First-principles data

Task: estimate the PET-OMat-S (machine-learned potential) result for Co4Pt3 [Imm2].
Answer: B_0 185 GPa

Q: What does GGA-PBEsol give for In3Al5As3Sb5 [R3m] (on the lattice of Ga3Al5As3Sb5)?
A: The B_0 is 72 GPa.

Q: What does DFT-LDA give for Rb3PoF [Pm-3m]?
A: The B_0 is 25 GPa.

Task: estimate the MACE-MPA-0 (machine-learned potential) result for Ba2TaGeO6 [P4/mmm] (on the lattice of Ba2TaSnO6).
Answer: B_0 100 GPa

Measurements on NbC (Fm-3m) find a bulk modulus of 307 GPa (initial value from lattice parameter compression, shock-based marker pressure scale, high-pressure X-ray diffraction).
Task: estimate the MEAM (force field) result for NbC [P63/mmc].
Answer: B_0 335 GPa

Q: What does HSE give for ordered In₀.₂₅Al₀.₇₅P₀.₇₅As₀.₂₅ [P3m1, trigonal] (same cell size and shape as GaAl₃P₃As)?
A: The B_0 is 103 GPa.

Q: What does HSE give for Sc₃O [P6₃/mcm, hexagonal]?
A: The B_0 is 88 GPa.

Q: What does SevenNet-0 (machine-learned potential) give for Pd₈Sn₃ [C2/m, monoclinic] (remark: doubtful: it relaxed to a cell whose proportions differ from the given one's by over 8%)?
A: The B_0 is 139 GPa.

Q: What does PET-OMat-S (machine-learned potential) give for Ru₄RhNi [P3m1, trigonal]?
A: The B_0 is 268 GPa.

Task: estimate the HSE result for chalcopyrite BeCN2 [I-42d].
Answer: B_0 347 GPa

Q: What does PET-MAD-S 1.6 (machine-learned potential) give for ordered InP₀.₅Sb₀.₅ [P3m1, trigonal]?
A: The B_0 is 52 GPa.

Q: What does r2SCAN+rVV10 give for Nb₂WReS₈ [Pmm2, orthorhombic]?
A: The B_0 is 57 GPa.

Q: What does SevenNet-0 (machine-learned potential) give for Co₅Pd₂ [C2/m, monoclinic]?
A: The B_0 is 164 GPa.

Task: estimate the HSE result for Sc₄AuAg₂Cd [R3̄m, rhombohedral].
Answer: B_0 87 GPa

Q: What does rVV10 give for C₂₃H₁₂F₃NO₆Te₄ [P1̄, triclinic]?
A: The B_0 is 12 GPa.

Q: What does PET-OMat-S (machine-learned potential) give for TaNi [Pnma]?
A: The B_0 is 200 GPa.

Q: What does GGA-PBEsol give for FePd₃Ni₂ [Cmmm, orthorhombic]?
A: The B_0 is 206 GPa.

Task: estimate the MACE-MPA-0 (machine-learned potential) result for Y2PbSi [Amm2].
Answer: B_0 66 GPa

Q: What does GGA-PBEsol give for FeAlPb [I4mm] (remark: doubtful: two programs disagree under PBEsol)?
A: The B_0 is 34 GPa.

Q: What does rVV10 give for ordered TiS₀.₅Se₁.₅ [P2₁/m, monoclinic]?
A: The B_0 is 41 GPa.

Q: What does PET-OMat-S (machine-learned potential) give for BaPdPb₃ [I4mm, tetragonal]?
A: The B_0 is 43 GPa.

Q: What does SevenNet-l3i5 (machine-learned potential) give for KBe2BO3Cl2 [R32]?
A: The B_0 is 48 GPa.

Task: estimate the GGA-PBEsol result for Pd2Sn [Cmc21].
Answer: B_0 152 GPa

Q: What does PET-OMat-S (machine-learned potential) give for CaRuCuSi₂ [I4̄m2, tetragonal]?
A: The B_0 is 104 GPa.